{"formula": "RuAsSe", "sg": "#198", "xc": "r2SCAN", "volume [A^3/atom]": 18.0}
{"formula": "RhOF", "sg": "#186", "xc": "optB86b-vdW", "volume [A^3/atom]": 12.1}
{"formula": "WTe2Cl4", "sg": "Cm", "xc": "r2SCAN+D4", "volume [A^3/atom]": 29.7}
{"formula": "Cr₇Mo₂N₁₀", "sg": "#10", "xc": "r2SCAN", "volume [A^3/atom]": 9.4}